compound  space group  case  functional  remark  result
zinc-blende BP  F-43m  interstitial Au  DD-RSH-CAM  a lower state may be missing; this method missed its lab check  most positive stable charge state 1 e; lowest charge state that is stable -1 e
ordered Ga0.25Al0.75P  P-43m  Ta(Al), alloy with ordered site occupancies  DD-RSH-CAM  -  most positive stable charge state 2 e; lowest charge state that is stable 0.00 e
ordered In0.25Al0.75P  P-43m  Cr(In), alloy with ordered site occupancies  HSE06 hybrid DFT  this method missed its lab check  most positive stable charge state 1 e
galena (lead sulphide)  Fm-3m  Cl(i)  HSE06 hybrid DFT  a lower state may be missing; the guest may have taken a host atom's site; this method missed its lab check  most positive stable charge state 1 e
rhombohedral bismuth triselenide  R-3m  Ni(Bi)  DD-RSH-CAM  a further charge may be stable; this method missed its lab check  most positive stable charge state 0.00 e; lowest charge state that is stable -1 e
BiSbTe3  P2/m  Ni on Bi's site, an ordered alloy  HSE06 hybrid DFT  a further charge may be stable; this method missed its lab check  most positive stable charge state 0.00 e
cristobalite-like germanium(IV) selenide  I-42d  Ti(i)  HSE06 hybrid DFT  a lower state may be missing; a charge may not be stable; a further charge may be stable; this method missed its lab check  most positive stable charge state 3 e
Al7BN8  Cm  interstitial Mn, an ordered alloy  r²SCAN with HSE06 band edges  a lower state may be missing; a further charge may be stable  most positive stable charge state 4 e; lowest charge state that is stable -1 e
hexagonal germanium oxide  -  Ag(i)  r²SCAN with HSE06 band edges  a lower state may be missing  most positive stable charge state 2 e; lowest charge state that is stable 0.00 e
A-lanthanum(III) oxide  -  Be(La)  r²SCAN with HSE06 band edges  a further charge may be stable; this method missed its lab check  most positive stable charge state 2 e; lowest charge state that is stable -1 e
zinc-blende aluminium phosphide  F-43m  Pb(Al)  HSE06 hybrid DFT  a further charge may be stable; this method missed its lab check  most positive stable charge state 1 e; lowest charge state that is stable 0.00 e